Computed values

Formula & Space group & Case & Theory & Result \\
\hline
Ta3NbV4O20 & Pm & - & r²SCAN & band gap pressure coefficient 6.1 meV/GPa; calculated band gap volume deformation potential -0.74 eV; calculated hydrostatic deformation potential of the lowest direct gap (dE/d ln V) -0.23 eV; bulk modulus B 121 GPa \\
tetragonal HfZnLi$_{2}$O$_{4}$ & No. 119 & - & r²SCAN & formation energy relative to the convex hull 46 meV atom⁻¹; atomization energy per atom 5.41 eV per atom; volumetric mass density 6.78 g/cm^3; DFT+SOC formation energy -2.617 eV per atom \\
tetragonal CoMgY$_{2}$La & No. 123 & - & r²SCAN & modulus of the cobalt nuclear quadrupole coupling e²Qq/h 53.9 MHz; highest Co NQR frequency 11.6 MHz \\
BaHfZn4 & P6/mmm & - & r²SCAN & volume-specific absorption cross-section σ$_{abs}$/V of a small sphere in H₂O (400–700 nm) 19 μm²/μm³; volume-specific absorption cross-section σ$_{abs}$/V of a small sphere in H₂O (700–1350 nm) 6.4 μm²/μm³ \\
KBaFe2Cl8 & P-1 & - & r2SCAN+U+rVV10 & μ_0M_s 0.31 T; spin polarization at the Fermi level -100 % \\
tetragonal Cd$_{3}$AuMg$_{2}$Sc$_{2}$ & No. 115 & - & r²SCAN & colour parameter L* 70; redness (a*) 10; color parameter b* -5; colour coordinate C* (CIELAB) 11 \\
La2Zn5Ge & Cmcm & - & r²SCAN & optical dielectric constant (real part, 633 nm) 1.2; imaginary part of the relative permittivity at 633 nm 24 \\
Cs3PtO2 & Pnnm & - & r2SCAN+rVV10 & DOS effective mass m$_{d}$* of the conduction band 6.0 m₀; N$_{c}$ at 300 K 3.6e+20 per cm³; energy separation to the next conduction band of the same spin 0.00 eV; hole eff. mass 6.5 m₀; hole DOS mass m$_{dh}$ 8.4 m₀; hole effective density of states (Nv) at 300 K 6.1e+20 per cm³ \\
CaY2Pt9 & R-3m & - & r²SCAN & density of states at the Fermi level with spin-orbit coupling 0.71 per eV per atom; binding energy per atom relative to free atoms (SOC included) 5.63 eV per atom \\
orthorhombic FeCrHf & No. 74 & - & r²SCAN & unscreened Drude plasma energy 3.64 eV; lowest plasmon energy ħω_pl 18.65 eV; solar-weighted absorptance of an optically thick sample 41 %; luminous transmittance T$_{lum}$ for a 10 nm thin film 16 %; average interband contribution to Im(ε) in the 800–2500 nm range 35 \\
triclinic KSnSO$_{4}$F & No. 2 & - & r²SCAN & electron band mass 1.20 m₀ \\
RbCdGeAs2 & P-1 & - & r2SCAN+rVV10 & second-order elastic constant C$_{44}$ 22.7 GPa; second-order elastic constant C$_{55}$ 15.4 GPa; second-order elastic constant C$_{66}$ 19.2 GPa; second-order elastic constant C$_{14}$ -0.4 GPa; second-order elastic constant C$_{15}$ 2.7 GPa; second-order elastic constant C$_{16}$ -1.5 GPa \\
orthorhombic YCe$_{2}$N$_{3}$ & No. 71 & - & r²SCAN & unscreened Drude plasma energy 2.99 eV; lowest plasmon energy ħω_pl 12.76 eV; solar-weighted absorptance of an optically thick sample 66 %; luminous transmittance T$_{lum}$ for a 10 nm thin film 48 %; width of the hyperbolic region 0.00 eV; average interband contribution to Im(ε) in the 800–2500 nm range 7.7 \\
triclinic Pu$_{3}$LiK$_{4}$O$_{12}$ & No. 1 & - & r2SCAN+U & heat of formation -2.5 eV per atom \\
monoclinic Mn$_{3}$IBr$_{7}$ & No. 8 & - & r2SCAN+U+rVV10 & Mn–Br nearest-neighbor distance 2.50 Å; Mn–I nearest-neighbor distance 2.88 Å \\
trigonal LaSr$_{2}$Te$_{3}$ & No. 164 & - & r2SCAN+rVV10 & heat of formation -1.9 eV per atom \\
orthorhombic AlRhSc & No. 74 & - & r²SCAN & colour parameter L* 76; redness (a*) 3; color parameter b* 2; colour coordinate C* (CIELAB) 3 \\
Zr5Si2As2 & Cmce & - & r²SCAN & As 4p PDOS per atom integrated over occupied states 3.7; band center ε_4p − E$_{F}$ of occupied As states -3.75 eV \\
cubic RhTlRb$_{2}$Br$_{6}$ & No. 225 & - & HSE & calculated VBM–CBM gap 1.9 eV \\
Pd4AgB & Immm & - & r²SCAN & Pd 4d PDOS per atom integrated over occupied states 9.3; band center ε_4d − E$_{F}$ of occupied Pd states -2.81 eV; Ag 4d PDOS per atom integrated over occupied states 9.8; band center ε_4d − E$_{F}$ of occupied Ag states -4.24 eV; B 2p PDOS per atom integrated over occupied states 2.3; band center ε_2p − E$_{F}$ of occupied B states -5.46 eV \\
V2Pd8Ga & C2/m & - & r²SCAN & Bader volume averaged over V sites 10.2 Å^3; Bader volume averaged over Pd sites 16.1 Å^3; Bader volume averaged over Ga sites 12.2 Å^3 \\
monoclinic SnGaPtCa & No. 12 & - & r²SCAN & colour parameter L* 76; redness (a*) 0.00; color parameter b* -1; colour coordinate C* (CIELAB) 1 \\
orthorhombic SnPt$_{6}$Ni$_{5}$ & No. 71 & - & r²SCAN & Ni 3d partial density of states at the Fermi level per eV per Ni atom 1.31; Pt 5d partial density of states at the Fermi level per eV per Pt atom 0.53; Sn 5s partial density of states at the Fermi level per eV per Sn atom 0.096; Sn 5p partial density of states at the Fermi level per eV per Sn atom 0.21 \\
tetragonal SnPd$_{2}$Ni$_{2}$Si & No. 99 & 119Sn nuclear gamma resonance (NGR) spectrum & r²SCAN & chemical isomer shift of tin relative to SnO$_{2}$ or CaSnO$_{3}$ 1.60 mm/s; ΔE$_{Q}$(Sn) 0.64 mm/s; electric field gradient V$_{zz}$ at Sn -7.66 ×10²¹ V/m²; EFG asymmetry parameter η at the Sn site 0.00 \\
hexagonal Zr$_{3}$Y & No. 194 & - & r²SCAN & Y 4d PDOS per atom integrated over occupied states 2.2; band center ε_4d − E$_{F}$ of occupied Y states -1.30 eV; Zr 4d PDOS per atom integrated over occupied states 3.0; band center ε_4d − E$_{F}$ of occupied Zr states -1.19 eV \\
orthorhombic Ti$_{6}$SiC$_{4}$ & No. 63 & - & r²SCAN & average interband contribution to Im(ε) in the 800–2500 nm range 26 \\
orthorhombic ZnYRbS$_{3}$ & No. 63 & - & r2SCAN+rVV10 shifted to the HSE06 gap & refractive index along the a axis at 589 nm 2.28; real part of the refractive index for E ∥ b at 589 nm 2.16; index of refraction along c at a wavelength of 589 nm 2.28 \\
Sr2Rh3CuAs4 & P-4m2 & - & r²SCAN & colour parameter L* 74; redness (a*) 2; color parameter b* 16; colour coordinate C* (CIELAB) 16 \\
orthorhombic LaSrO$_{2}$I & No. 63 & - & r2SCAN+rVV10 & La–O nearest-neighbor distance 2.31 Å; Sr–O nearest-neighbor distance 2.43 Å; Sr–I nearest-neighbor distance 3.72 Å \\
orthorhombic In$_{4}$Pd$_{2}$MgY & No. 38 & - & r²SCAN & ε$_{2}$ at 0.5 eV excluding the intraband (Drude) term 75; ε$_{2}$ at 0.75 eV excluding the intraband (Drude) term 47; ε$_{2}$ at 1 eV excluding the intraband (Drude) term 42; ε$_{2}$ at 1.25 eV excluding the intraband (Drude) term 28; ε$_{2}$ at 1.5 eV excluding the intraband (Drude) term 21; ε$_{2}$ at 2 eV excluding the intraband (Drude) term 20 \\
PtP2O6F2 & P-3 & - & r2SCAN+rVV10 & basal-plane hole effective mass 7.5 m₀; c-axis hole mass m$_{h}$,c 23 m₀ \\
monoclinic C$_{14}$H$_{16}$N$_{2}$O$_{6}$ & No. 14 & - & r2SCAN+rVV10 & electric field gradient V$_{zz}$ at N -7.21 ×10²¹ V/m²; EFG asymmetry parameter η at the N site 0.41; modulus of the nitrogen nuclear quadrupole coupling e²Qq/h 3.56 MHz; highest N NQR frequency 3.04 MHz \\